First-principles data

Compound, Symmetry, System, Functional, Remark, Result
tetragonal BaAu₂GaGe (1 0 0), P4/nmm, thickness t = 4.6 Å, r²SCAN, -, mean nearest-neighbour distance 2.651 angstrom; film thickness measured between the outermost atomic centers 3.093 angstrom; min. internuclear distance 2.457 angstrom
monoclinic Ir₃Zn₇, C2/m, -, SevenNet-l3i5 (machine-learned potential), -, enthalpy of formation -0.24 eV per atom
In4SnTe5, I4/mmm, -, GGA-PBEsol, -, B0 48 GPa
orthorhombic MgHg₂SSe₂ (0 1 0), Cmc2₁, thickness t = 10.9 Å, HSE12s, -, calculated minimum vertical band gap 1.902 eV
Hg3Zn3Se4Te2, Cm, "neutral Te vacancy (next to 2 Hg and 2 Zn), 36-atom cell, from the pure elements", DFT-LDA, doubtful: it includes the strain energy of another functional's geometry, formation enthalpy 2.06 eV
tetragonal YAlSn₂, P4/mmm, "neutral Y on the Al site (Y_Al), 32 atoms per supercell", r²SCAN+D3(BJ), -, density of electronic states g(E) within roughly 0.4 eV on either side of the Fermi level 0.436 states/eV per atom
FeCo2S4, I41/amd, -, r²SCAN, -, density of electronic states g(E) within roughly 0.4 eV on either side of the Fermi level 0.735 states/eV per atom
monoclinic AuSn₂ (0 0 1), C2/c, thickness t = 10.7 Å, HSE, doubtful: it includes the strain energy of another functional's geometry, surface energy σ 0.52 J m⁻²
orthorhombic MgHgS₂ (1 1 0), Pmc2₁, thickness t = 10.6 Å, SevenNet-0 (machine-learned potential), -, surface energy σ 0.31 J m⁻²
monoclinic potassium hexabromoosmate (K₂OsBr₆), C2/m, "(1 1 0)-oriented surface, thickness t = 5.9 Å", HSE, -, electron affinity (EA) 4.76 eV
tetragonal CuSn₃O₄, I4mm, -, rev-vdW-DF2, doubtful, enthalpy of formation -1.20 eV per atom
GaBPSb, P3m1, "neutral Sb-on-B antisite, 36-atom cell", TM, -, calculated HOMO-LUMO gap 0.000 eV
rhombohedral MgSc₂O (112̄0), R3m, thickness t = 6.4 Å, GGA-PBEsol, -, density of electronic states g(E) within roughly 0.2 eV on either side of the Fermi level 0.903 states/eV per atom
hexagonal Y₂Cu₂Te, P6̄m2, -, PET-OMAD-S (machine-learned potential), -, volume 22.4 Å³/atom
monoclinic TiTa₂Nb₂C₄, Cm, -, rev-vdW-DF2, -, calculated band gap 0.00 eV
ZrSn4S2Se8, P3m1, "neutral Se-on-Sn antisite (site 1 of 4), 45-atom cell", GGA-PBEsol, -, calculated maximum gap around the Fermi energy 0.430 eV; calculated HOMO-LUMO gap 0.430 eV
pyrite-type GeN₂ (0 0 1), -, thickness t = 9.4 Å, HSE, -, calculated band gap 2.37 eV
2H-molybdenum ditelluride, P6₃/mmc, "Ir incorporated on the Mo sublattice (Ir_Mo), 1 out of 8", r²SCAN+rVV10, -, substitution energy E_sub 1.61 eV
tetragonal K₂CaMgAs₂, P4̄m2, "Sn incorporated on the As sublattice (Sn_As), 1 out of 8", GGA-PBEsol, -, substitution energy E_sub 1.95 eV
tetragonal TaPt (1 1 0), P4/mmm, thickness t = 9.9 Å, HSE, -, vacuum work function 4.58 eV
Y4SiSe3, I4/mmm, "neutral Si vacancy, 32-atom cell", AM05, -, density of electronic states g(E) within roughly 0.4 eV on either side of the Fermi level 0.423 states/eV per atom
trigonal Bi₂Sb₄SeTe₈, P3m1, "neutral Cu interstitial defect (Cuᵢ), 45-atom simulation cell, with respect to the elemental phases", HSE06+D3(BJ), doubtful: it includes the strain energy of another functional's geometry, formation enthalpy 0.77 eV
monoclinic Sc₃AsTe (0 1 0), P2₁/m, thickness t = 3.9 Å, HSE, doubtful: it includes the strain energy of another functional's geometry, surface energy σ 1.01 J m⁻²
CoNiCu2, P-6m2, "Zn substituting for Cu (next to 6 Cu and 6 Ni), 25% Zn", LDA+SOC, -, density of electronic states g(E) within roughly 0.4 eV on either side of the Fermi level 0.990 states/eV per atom; M_tot per cell 2.922 μ_B; maximum atom-resolved spin moment 1.495 μ_B; magnitude of the largest atomic orbital magnetic moment 0.068 μ_B